An added Si atom in hexagonal ZrB2 [P6/mmm] (having replaced one B by kick-out, that B pushed off its site) was studied in r²SCAN, where its magnetic moment on the Si atom equals 0 μ_B, its defect relaxation volume equals 21.4 Å^3, its minimum Si-B distance equals 2.02 Å and its minimum Si-Zr distance equals 2.62 Å.
The solute Si on the (111) surface of cubic Co [Fm-3m] (Si adatom in a terrace hcp hollow of the unreconstructed stepped (332) surface, 11.3 Å terraces separated by close-packed B steps with triangular microfacets, one adatom per 7.3 Å of step) was studied in RPBE on rescaled PBEsol geometries, where its magnetic moment on the Si atom equals 0.1 μ_B.